First-principles data

Within r2SCAN+rVV10, In2SbAs (space group I-42d) is found to have a pressure derivative of the highest mode frequency of 6.5 cm-1/GPa, a −d ln ω<sub>max</sub>/d ln V of 1.56, a smallest Gruneisen parameter of phonon modes at 50 cm-1 and above of -0.7 and a bulk modulus (K) of 52 GPa.

Within r2SCAN, BaBi<sub>2</sub>O<sub>6</sub> (space group P-31m, trigonal) is found to have a pressure derivative of the highest mode frequency of 6.1 cm-1/GPa, a −d ln ω<sub>max</sub>/d ln V of 0.74, a smallest Gruneisen parameter of phonon modes at 50 cm-1 and above of -0.5 and a bulk modulus (K) of 70 GPa.

Within r2SCAN, AsSb<sub>3</sub>Zr<sub>5</sub> (space group P6<sub>3</sub>/mcm, hexagonal) is found to have a pressure derivative of the highest mode frequency of 2.9 cm-1/GPa, a −d ln ω<sub>max</sub>/d ln V of 1.26, a smallest Gruneisen parameter of phonon modes at 50 cm-1 and above of 0.8 and a bulk modulus (K) of 117 GPa.

β-GeTa<sub>3</sub> was studied in r2SCAN, where its pressure derivative of the highest mode frequency equals 2.2 cm-1/GPa, its −d ln ω<sub>max</sub>/d ln V equals 1.63, its smallest Gruneisen parameter of phonon modes at 50 cm-1 and above equals 1.1 and its bulk modulus (K) equals 212 GPa.

FeRh<sub>2</sub>S<sub>4</sub> (space group Fd-3m, cubic) was studied in r2SCAN, where its pressure derivative of the highest mode frequency equals 3.0 cm-1/GPa, its −d ln ω<sub>max</sub>/d ln V equals 0.87, its smallest Gruneisen parameter of phonon modes at 50 cm-1 and above equals -0.2 and its bulk modulus (K) equals 105 GPa.

Ga<sub>2</sub>Mg<sub>2</sub>S<sub>3</sub>Se<sub>2</sub> (space group P-3m1, trigonal) was studied in r2SCAN+rVV10, where its pressure derivative of the highest mode frequency equals 6.0 cm-1/GPa, its −d ln ω<sub>max</sub>/d ln V equals 0.52, its smallest Gruneisen parameter of phonon modes at 50 cm-1 and above equals -0.8 and its bulk modulus (K) equals 40 GPa.

In<sub>4</sub>NiSr (space group Cmcm, orthorhombic) was studied in r2SCAN, where its pressure derivative of the highest mode frequency equals 5.7 cm-1/GPa, its −d ln ω<sub>max</sub>/d ln V equals 1.58, its smallest Gruneisen parameter of phonon modes at 50 cm-1 and above equals 1.3 and its bulk modulus (K) equals 56 GPa.

Within r2SCAN, La3Sn7 (space group Cmmm) is found to have a pressure derivative of the highest mode frequency of 3.9 cm-1/GPa, a −d ln ω<sub>max</sub>/d ln V of 1.40, a smallest Gruneisen parameter of phonon modes at 50 cm-1 and above of 0.3 and a bulk modulus (K) of 53 GPa.